Calculated properties

Compound & Symmetry & System & Functional & Remark & Result \\
\hline
Ni$_2$ZrSi$_2$ & I4/mmm & In substituting for Ni, site fraction 1/10 & DFT-r2SCAN & - & a 3.770 Å; lattice parameter c 9.877 Å; mean distance between the dopant and its 4 nearest neighbours 2.506 Å; change in cell volume per atom 3.549 % \\
CeAl$_{2}$Ge$_{2}$ & P-3m1, No. 164 & neutral $\mathrm{V_{Ce}}$, 30-atom cell, from the pure elements & DFT-r2SCAN & doubtful: the cell isn't fully relaxed & E$_{form}$ 2.35 eV \\